Computed values

InSe, sheet, -0.8% uniaxial strain along a shortest lattice vector by PBEsol → computed band gap E_g 1.70 eV
In₂Al₃N₃P₂ in R3m by HSE06 → DOS near E_F (about ±0.2 eV) 0.054 states/eV per atom
Hf2AuAs4 in P-4m2, on the lattice of Hf2CuAs4 by r2SCAN → mean distance to the closest neighbouring atom 2.626 Å, avg. NN distance at the Au site (4 neighbors) 2.524 Å
Ca5S4Se in C2/m, +0.75% shear strain between [001] and [010] by HSE06 → computed minimum direct band gap 3.747 eV, strain-induced change in total energy 0.195 meV atom⁻¹, shear component of the stress tensor 0.346 GPa
Ba₂FePbS₆ in P4/mmm by r2SCAN → lattice constant a 5.035 Å, c-axis length 9.861 Å, theoretical density 4.849 g/cc, mean distance to the closest neighbouring atom 2.603 Å
IrNi₅ in Cmmm, in the CoNi₅ lattice by PBEsol → mean distance to the closest neighbouring atom 2.425 Å, avg. NN distance at the Ir site (12 neighbors) 2.460 Å
ScInO₃ in Pmn2₁, in the YScO₃ lattice by GW (G0W0 from r2SCAN) → computed band gap E_g 3.29 eV
W₂Co₃Ag₃ in Amm2, 2.5 GPa by r2SCAN → first-shell Co bond distance (max.) 2.896 Å, ΔV/V -1.641 %
C10HgMn2O10 in P-1, +3% biaxial strain in the (010) plane by optB86b-vdW+U → computed band gap E_g 2.80 eV
UBi₂O₆ in P3̄m1, (0001)-plane biaxial strain: +0.5% by HSE06 → computed band gap E_g 2.69 eV
Lu2ScAuO6 in P-1, on the lattice of Lu2ScCuO6 by PBEsol → strong-absorption onset (α = 10 μm⁻¹) 2.771 eV, reflectivity R(λ = 589 nm) 20.64 %, optical constant n at 589 nm 2.665, absorption index k at 589 nm 0.006, optical constant n at 193 nm 2.633, absorption index k at 193 nm 1.286
HfNbSe₄ in P3̄m1 by rVV10 → volume per atom 24.2 Å3/atom
Y₄CNS₂ in P2/m, biaxially strained by +1.6% in the (001) plane, cell otherwise fixed by HSE03 → DOS near E_F (about ±0.2 eV) 0.207 states/eV per atom, strain-induced change in total energy 8.164 meV atom⁻¹, ⟨σ_∥⟩ (tension positive) 4.379 GPa
brookite TiO₂ in Pbca, +6.75% shear deformation between [010] and [001] by Buckingham (force field) → strain-induced change in total energy 23.71 meV atom⁻¹, shear component of the stress tensor 10.60 GPa
Sc₄BiS₃ in I4/mmm by PET-OMAD-S (machine-learned potential) → volume per atom 19.6 Å3/atom
Zn3STe2 in P3m1, +1% uniaxial strain along [1-100] by Stillinger-Weber (force field) → strain-induced change in total energy 0.785 meV atom⁻¹, uniaxial stress (tension positive) 0.978 GPa